Li4As3PSe8 [Cm]
functional: GGA-PBEsol
energy of formation: -0.54 eV per atom

MgCdZn2O4 [Amm2], (010) surface, 12.0 Å film
functional: LDA
remark: doubtful: it includes the strain energy of another functional's geometry
surface energy: 2.63 J/m²